First-principles data

With r2SCAN+D3(BJ), we obtain for TaReSn2S8 in Pmm2 an energy of formation of -0.49 eV/atom.
Calculations on MoAl2 in P4/mmm (+1.5% biaxial strain in the (001) plane) with DFT (PBEsol) yield a density of states within about 0.2 eV of the Fermi level of 0.493 states/eV per atom, a mean Fermi velocity of 4.058 10⁵ m/s, an energy relative to the unstrained cell of 5.204 meV/atom and a mean in-plane stress, positive in tension of 2.960 GPa.